r²SCAN+rVV10 run on monolayer H-terminated Si(111) (one H per top Si atom) after adsorbing 2.6 HCl molecules per nm², 1.15 nm² cell (remark: a rebuilt layer, which a real surface needn't reach) finished: mean q_Bader(Si) before modification, lifted surface Si bonded to 3 added Cl atoms = -0.01 e, mean Si–Si back-bond length before modification (intact bonds, lifted surface Si bonded to 3 added Cl) = 2.346 Å, post-modification mean bond distance of intact back bonds to Si for lifted surface Si coordinated by 3 added Cl = 2.338 Å